Calculated properties

| Compound | Symmetry | System | Theory | Remark | Result |
|---|---|---|---|---|---|
| monolayer of NbOI₂-type TaOClBr (Cl and Br on alternate bridges, with the metals paired across Cl) | - | high-symmetry nonpolar form, at the FE lattice parameters | DFT-PBEsol | not checked against measurements; it has no polar well | energy difference ΔE (this structure minus the polar one) 0.0 meV per 8-atom cell |
| a single Sb adatom on Si(111), with one Cl on each top Si atom | - | - | DFT-PBEsol | not checked against measurements; the adatom is metastable, as it's lower once it enters or rearranges the surface | Ead, free-atom reference (negative for exothermic adsorption) -0.062 eV |
| AlP (F-43m) with Te on 1.56% of the P sites (3.8×10²⁰ cm⁻³) | - | periodic array of neutral dopants, at the undoped r2SCAN lattice, no spin-orbit coupling | HSE06 on r2SCAN geometries | not checked against measurements | v_doped/v_undoped (band velocity at the Fermi surface, supercell folding corrected) 1.02; band-unfolding weight on the Fermi surface 93 %; fraction of the band's weight on tellurium at the Fermi surface 1.8 %; site-projected band weight at the Fermi surface (replaced atom, before doping) 0.7 % |
| short-circuited Ru(0001)/HfO₂(111)/Ru(0001) capacitor with a polar Pca2_1 film | - | 6 cation planes thick, hcp Ru strained to fit the film, abrupt single-domain model, polarization counted from cubic fluorite, with 1/2 O added for each outermost cation at its top interface, polarized toward the top interface, planes counted from the interface that the polarization points away from | r2SCAN+rVV10 | not checked against measurements | average cation charge from Bader analysis in cation layer 1 2.57 e; average cation charge from Bader analysis in cation layer 2 2.66 e; average cation charge from Bader analysis in cation layer 3 2.66 e; average cation charge from Bader analysis in cation layer 4 2.66 e; average cation charge from Bader analysis in cation layer 5 2.66 e; average cation charge from Bader analysis in cation layer 6 2.61 e |
| platinum | #225 | close-packed B-type step (triangular microfacet) on the (111) surface, vicinal model: unreconstructed (553), single-height steps, terrace width = 10.4 Å | r2SCAN+rVV10 on rescaled PBEsol geometries | this method missed its lab check | step energy per repeat unit along the edge 303 meV; step energy per unit length 108.8 meV/Å |
| PH₃ adsorbed on GaN(0001) with 3/4 ML Cl (three Cl per four top Ga atoms) | - | coverage 0.95 per nm², reacted: its P on 1 Ga, Cl came loose from the slab, and in the surface 6 Ga-Cl bonds opened and 2 Ga-Cl bonds formed | HSE06-D3//r2SCAN+rVV10 | not checked against measurements; the slab has an unscreened polarization field; other products may be lower | reactive adsorption energy from the gas (negative if exothermic) -0.80 eV |
| zinc-blende aluminum monophosphide | #216 | interstitial Zn (Znᵢ), charge state +2, free-carrier scattering neglected, defect concentration 1 × 10²⁰ cm⁻³, T = 300 K, RTA | HSE06 (partly with r2SCAN force constants) + T-matrix and Boltzmann transport | the same calculation in r2SCAN missed its lab check on dopants that give free carriers; the defect's scattering is probably a little low | frequency up to which the spectral thermal conductivity integrates to 50% of κ_lat 2.1 THz; phonon mean free path at 50% cumulative thermal conductivity 280 nm |
| interstitial Ga atom in a-SiOₓ (x = 1.75) | - | charge state q = +1, electron chemical potential at midgap, average over the cells' most stable sites | HSE06 on r2SCAN geometries | not checked against measurements; the glass is a bond-switching model | dissolution energy with respect to a free Ga atom -1.07 eV |
| titanium(IV) carbide | #225 | interstitial F (Fᵢ) diffusion, lowest-energy state has F occupying a C site with that C displaced, F₂ partial pressure 1 bar, assuming dilute solution and no compound | PBEsol + harmonic transition-state theory on rescaled r2SCAN geometries and vibrations | not checked against measurements; one saddle of the network is mostly a move of host atoms, with an assumed prefactor; a lower path may have been missed; beyond the dilute limit, so only a formal value | log₁₀ of the permeability Φ (atoms m⁻¹ s⁻¹) at 100 °C -28.9; log₁₀ of the permeability Φ (atoms m⁻¹ s⁻¹) at 400 °C -7.3; log₁₀ of the permeability Φ (atoms m⁻¹ s⁻¹) at 800 °C 2.7 |
| CuAu-I ordered InGaAs₂ | #115 | Pd incorporated on the Ga sublattice (PdGa), N↑ − N↓ equivalent to 0 μB at q = +1 and 1 μB at q = 0 | DFT-HSE06 | - | configuration-coordinate difference ΔQ between the q = +1 and q = 0 equilibrium geometries 1.37 amu^½ Å; largest atomic displacement between the +1 and 0 charge states 0.05 Å |
| an As vacancy near the interface of pseudomorphic In0.5Al0.5As on In0.5Ga0.5As(001) | - | 9.5 Å into the In0.5Ga0.5As from interface 2, at a site bonded to 2 Ga + 2 In | DFT-HSE06 | one site in one model; one charge is only metastable; this method missed its lab check | ε(+3/+1) − E_VBM, In₀.₅Ga₀.₅As -0.28 eV; thermodynamic transition level (+3/+1), energy below the conduction band edge of In₀.₅Ga₀.₅As 0.80 eV; ε(+3/+1) − E_VBM, In₀.₅Al₀.₅As -0.06 eV; thermodynamic transition level (+3/+1), energy below the conduction band edge of In₀.₅Al₀.₅As 1.39 eV; ε(+2/+1) − E_VBM, In₀.₅Ga₀.₅As -0.57 eV; thermodynamic transition level (+2/+1), energy below the conduction band edge of In₀.₅Ga₀.₅As 1.09 eV |
| tantalum(III) nitride | #189 | interstitial Fe (Feᵢ) diffusion | DFT-r2SCAN | - | net atomic charge of Fe from Bader analysis, lowest-energy state -0.36 e; magnetic moment of the iron atom in the minimum-energy configuration 0 μ_B; relaxation volume in the lowest-energy state 12.8 Å^3; closest Fe-N contact in the lowest-energy structure 1.93 Å; closest Fe-Ta contact in the lowest-energy structure 2.11 Å |
| cubic BAs | F-43m | interstitial H, net spin 1 μB at charge 0 and 0 μB at charge -1, in a metastable form at charge -1 | DFT-HSE06 | such values missed their lab check | photoluminescence linewidth at 0 K for recombination of a conduction-band electron with the defect in charge state 0 0.12 eV; emission FWHM at 0 K for hole capture in charge state -1 0.16 eV |
| unsupported (100) nanosheet comprising 6 cationic layers of antipolar Pbca-HfO₂ | - | Miller indices referred to a 10.0 × 5.2 × 5.0 Å cell, 2 NH₃ adsorbed per 26 Å² surface cell on each side | r2SCAN+rVV10 | not checked against measurements | interlayer relaxation between cation layers 1 and 2 relative to the bulk (numbered from the surface, averaged over both faces) -1.5 %; interlayer relaxation between cation layers 3 and 4 relative to the bulk (numbered from the surface, averaged over both faces) -0.2 % |
| gas-phase protolysis Ru(CH3)Cp(CO)2 + HCOOH → Ru(HCOO)(CH3)(CO)2 + CpH | - | - | transition-state theory with Eckart tunneling on PBE0-D3(BJ)//ωB97X-D3(BJ) (ωB97X-V for some structures) | the same calculation in ωB97M-V missed its lab check on rates; part of the path wasn't followed, so the barrier may be higher | log₁₀ of the rate coefficient in cm³ molecule⁻¹ s⁻¹ at 100 °C in the high-pressure limit -34.4; log₁₀ of the rate coefficient in cm³ molecule⁻¹ s⁻¹ at 200 °C in the high-pressure limit -30.3; log₁₀ of the rate coefficient in cm³ molecule⁻¹ s⁻¹ at 300 °C in the high-pressure limit -27.6; log₁₀ of the rate coefficient in cm³ molecule⁻¹ s⁻¹ at 400 °C in the high-pressure limit -25.6 |
| CaMgSi₂O₆ in non-crystalline form | - | reaction Si-O + NH3 → Si-NH2 + H-O of one molecule with one Si-O bond, saddle point for a typical Si–O bond (1.68 Å), Si coordinated by 4 O, leaving O coordinated by 2 Si and 1 Mg, angles to the bond 96° and 126° | r2SCAN+rVV10 | a learned potential made the glass; other bonds change too | net charge on the attacked Si by Bader partitioning 3.19 e; Bader charge on the leaving O atom -1.52 e; Bader charge of the molecule-derived N -1.61 e; net atomic charge of the transferred H from Bader analysis 0.57 e |
| monoclinic zirconium(IV) oxide | - | N–Nb defect pair (NO–NbZr), charge +1, spin 1/2, on the O site with 3 Zr at a mean 2.09 Å, about C1 symmetry, nucleus: N with 1 Nb at 2.02 Å and 2 Zr at 2.19 to 2.25 Å, part of the defect and with the most spin | DFT-HSE06 | this charge is never the stable one | ¹⁴N isotropic hyperfine coupling constant 18.7 MHz; ¹⁴N dipolar HFCC A_dip (A∥ = A_iso + 2A_dip) 36.1 MHz; e²Qq/h (¹⁴N) 6.05 MHz; quadrupole asymmetry parameter 0.19; Voronoi spin population of the atom 0.842 electrons; site-projected net spin of s character (PAW sphere) 0.017 electrons |
| Co(0001) with adsorbed CH₃NC(CH₃)O | - | - | r2SCAN+rVV10//rev-vdW-DF2 | the same calculation in rev-vdW-DF2 missed its lab check | ΔEf [CH₄(g)/NH₃(g)/H₂O(g)/H₂(g) reference] 2.39 eV |
| WSi2 | I4/mmm | Pd migration by the vacancy mechanism, on Si's site, paired with a vacancy of Si | optB86b-vdW on r2SCAN geometries | the same calculation in r2SCAN missed its lab check; may not be converged with the cell's size | extrinsic diffusion activation energy (fixed vacancy concentration) 0.73 eV |
| bixbyite In2O3 | Ia-3 | Te on O's site, in its lowest form at each charge | DD-r2SCAN | not checked against measurements | V_rel (q = 0) 25.8 Å^3; (dE_f/dε_∥)_min over orientations, (001) biaxial strain, tension positive, q = 0 -340 meV/%; biaxial strain coefficient of the defect formation energy ((001) plane, tensile positive), highest value over all orientations, charge state 0 -223 meV/%; rate of change of the formation energy with uniaxial-stress tensile strain along [110], q = 0, lowest value over orientations -184 meV/%; strain derivative of the defect formation energy for uniaxial stress along [110] (tensile strain positive), charge state 0, maximum over defect orientations -42 meV/% |
| zinc-blende cadmium(II) telluride | - | interstitial B (Bᵢ) diffusion, path: the lowest for long-range travel, charge +3 | DFT-r2SCAN | not checked against measurements | diffusion energy barrier 1.05 eV; volume of migration, defined as +∂Em/∂p -20.0 Å^3; biaxial strain sensitivity of the activation energy for migration, (001) plane, tension positive, signed minimum over orientations 27 meV/%; strain derivative of the migration barrier for biaxial strain in the (001) plane (tensile positive), maximum over orientations 36 meV/%; (∂Em/∂ε)_min over orientations, uniaxial stress along [110], tension positive -11 meV/%; highest change in migration barrier per unit tensile strain over all orientations, uniaxial stress along [110] 38 meV/% |
| amorphous SiBCN with 8% H (modelled as Si28B24N54C8H10) | - | reaction B-N + HBr → B-Br + H-N of one molecule with one B-N bond, at one 1.43 Å bond picked as typical, with the attacked B bonded to 2 N and 1 C, and the leaving N to 2 B and 1 Si at angles of 107° and 120° to the bond | r2SCAN+rVV10 | this method missed its lab check on reaction energies; the glass is a bond-switching model; other bonds change too; this glass's gap and easiest reactions may be those of defects; the attacked bond doesn't fully break | reaction free energy ΔG (T = 25 °C, p = 1 bar for each gas) 1.68 eV; reaction free energy ΔG (T = 400 °C, p = 1 bar for each gas) 2.30 eV; reaction free energy ΔG (T = 900 °C, p = 1 bar for each gas) 3.11 eV |
| dissociation step [Ru(C₃H₃O₄)(H₂O)₄]⁺ = [Ru(C₃H₂O₄)(H₂O)₄] + H⁺ (aqueous) | - | ligand, in any protonation state: malonate | r2SCAN-D4/SMD//B3LYP-D4 with 12 explicit outer waters | the same calculation in ωB97M-V/SMD missed its lab check; the method's mean absolute error on like measurements is 2.6 log units | −log₁₀ Ka (T = 25 °C) 0.5 |
| interstitial H near the interface of HfO2 on Ge(001) | - | 0.2 Å into the amorphous HfO2 from interface 1, the upper (001) face of Ge against HfO2, bonded to 1 O at charge +1, bonded to 1 O at charge -1 | HISS | one site in one model; includes a wider rearrangement of the stack; the H stays a proton, with its electrons on the stack's own atoms; its depth differs with its charge; the same calculation in HSE06 missed its lab check | energy of the +1/-1 charge transition level above the valence-band maximum of germanium 0.87 eV |
| gaseous NH3 | - | name: ammonia | binary-encounter-Bethe (BEB) theory on G0W0 levels//ωB97X-D3(BJ) | not checked against measurements | total electron-impact ionization cross section Q_ion(100 eV) 3.15 Å²; total electron-impact ionization cross section Q_ion(200 eV) 2.55 Å²; total electron-impact ionization cross section Q_ion(500 eV) 1.52 Å²; total electron-impact ionization cross section Q_ion(1000 eV) 0.925 Å² |
| Gd:Hf₀.₅Zr₀.₅O₂ in the antipolar Pbca phase, 12.5 cation% Gd, with compensating V_O on 3.12% of O sites | - | lattice-matched to the polar phase's (001) plane under -2% biaxial strain, own minimum-energy orientation, cation disorder from a single Hf₁₄Zr₁₄Gd₄O₆₂ SQS | HSE06 on r2SCAN+rVV10 geometries | not checked against measurements; 4f levels left out | calculated bandgap (counting any defect levels) 5.3 eV |
| amorphous In-Zn-O with In:Zn = 2:1 | - | In atom (bonded to 6 O; 2.75 Å from the defect) (the higher in coupling of 2 such) at interstitial H (charge -1; as a hydroxyl; nearest metals In at 2.4 Å, In at 2.7 Å, In at 2.7 Å, In at 2.8 Å and Zn at 2.8 Å) | HSE06 on r2SCAN geometries | such values missed their lab check, which had only other elements; a learned potential made the glass; the structure isn't a minimum in HSE06; it may ionize in a larger cell; metals trap two of the electrons, and in HSE06 such forms are almost never as stable as charge +1 | QCC C_Q for In-115 -173 MHz |
| otherwise adsorbate-free InSb(110) surface | - | reaction C2H5* → H* + C2H4(g) (β-hydride elimination; the group's β H atom goes to a surface Sb atom that is three or more bonds from its site) at two bonded surface atoms (In-C2H5 and bare Sb), 1.80 nm² surface cell | transition-state theory on HSE06-D3(BJ)//r2SCAN+rVV10 | not checked against measurements; the products lie above the transition state | base-10 logarithm of the rate constant (s⁻¹) at 300 °C, with the start of the path as the reference state -0.5; base-10 logarithm of the rate constant (s⁻¹) at 400 °C, with the start of the path as the reference state 1.4; base-10 logarithm of the rate constant (s⁻¹) at 500 °C, with the start of the path as the reference state 2.9 |
| the reaction Ni(Me-amd)2(g) + 4 O2(g) → Ni(s) + 4 CO2(g) + 4 HCN(g) + 7 H2(g) | - | Me-amd: N,N'-dimethylacetamidinate | ωB97M(2) with measured sublimation enthalpies | the same calculation in ωB97M-V missed its lab check | reaction enthalpy ΔH at T = 298 K -11.19 eV |
| ZnSnO₃ in non-crystalline form | - | reaction Sn-O + H2 → Sn-H + H-O of one molecule with one Sn-O bond, for one 1.96 Å bond chosen for a low-energy transition state, attacked Sn bonded to 5 O, leaving O bonded to 2 Zn and 1 Sn at 104° and 124° to that bond | r2SCAN+rVV10 | barely checked against measurements; a learned potential made the glass; probably about 0.2 eV too low, to judge by coupled cluster on molecules; the search is unsure in glasses with a metal; reducing the cations instead may be far more favourable; the attacked bond doesn't fully break; the energy may include a settling of the glass; a higher saddle may lie on the way | transition-state energy relative to the gas-phase molecule and pristine glass 1.11 eV |
| substitutional nitrogen (N_O) near the interface in an amorphous SiO₂-on-InGaZnO₄ stack, both layers amorphous | - | within a-SiO₂, 5.5 Å beyond interface 1, first shell of 2 Si | DFT-r2SCAN | one site in one model; a metastable level in HSE06; not converged with the cell's size; the same calculation in HSE06 missed its lab check | defect level (+2/+1) above EV of a-InGaZnO₄ 0.73 eV |
| zinc at the coincidence-lattice interface of iridium (111) with the nitrogen-terminated (111) face of TiN | - | interfacial solute density of one atom per 1.02 nm², 16:13 surface cells in coincidence at 13.9°, TiN side strained by 0.8% and 0.8% | RPBE | the same calculation in r2SCAN missed its lab check; an idealized interface, with no sites tried inside the TiN | Δ(2γ_int) per solute atom in the Rice-Wang model, solute on the Ir fracture surface (negative = embrittling) -1.44 eV |